Calculated properties

Ca3Pb [Pm-3m], +1.6% uniaxial strain along [001], other dimensions held / DFT-PBE / mean Fermi speed 2.386 10⁵ m/s / strain energy E_s 1.283 meV/atom / uniaxial stress σ (positive in tension) 0.760 GPa
As [Pm-3m] / DFT-PBEsol / mean Fermi speed 16.40 10⁵ m/s
cubic hafnium dihydride / PW91 / mean Fermi speed 2.801 10⁵ m/s
NiMo2 [I4/mmm], in the TiMo2 lattice / DFT (r2SCAN) (remark: doubtful) / mean Fermi speed 2.046 10⁵ m/s
cubic Heusler Mn3Ga, (001) biaxial strain, ε = -0.5% / DFT-PBE (remark: not the ground state) / mean Fermi speed 1.493 10⁵ m/s / maximum local spin moment 1.320 Bohr magnetons / strain energy E_s 0.166 meV/atom / mean in-plane stress σ_∥ (positive = tensile) -0.371 GPa [measured: unstrained Mn3Ga (D0_22, I4/mmm): ordered moment 3.29 μB (for Mn, 2b site, total magnitude, tilted 21 deg from c-axis, neutron diffraction)]
L12 trinickel silicide / DFT-PBE / mean Fermi speed 1.618 10⁵ m/s / Hill-averaged shear modulus G_H 105.0 GPa / Hill Young's modulus E_H 270.3 GPa / stiffness matrix element C11 313.5 GPa / stiffness matrix element C12 161.2 GPa / stiffness matrix element C44 130.1 GPa [measured: Young's modulus 139.3 GPa]
HfMoN2 [P-3m1] / DFT-PBE (remark: doubtful) / mean Fermi speed 3.458 10⁵ m/s
hafnium nitride [P6_3mc] / DFT (r2SCAN) (remark: doubtful) / mean Fermi speed 4.290 10⁵ m/s
ordered Si0.5Sn0.5 [Pm-3m] / DFT-PBE / mean Fermi speed 13.18 10⁵ m/s / ΔE (vs. P-3m1 phase) 222.7 meV/atom
copper gallium oxide [I4mm], at a pressure of 8 GPa / r2SCAN+D3(BJ)-ATM / mean Fermi speed 4.726 10⁵ m/s
simple cubic antimony / WC / mean Fermi speed 16.18 10⁵ m/s
AlPN2 [P-6m2] / PBE+D2 (remark: doubtful) / mean Fermi speed 4.815 10⁵ m/s